DFT results

## Ti2WAl [#225], neutral W_Al, simulation box of 32 atoms
HSE results
remark: doubtful: the average over energy may be far from the value at the Fermi level itself, and can even change the other way
density of states within about 0.4 eV of the Fermi level: 0.649 states/eV per atom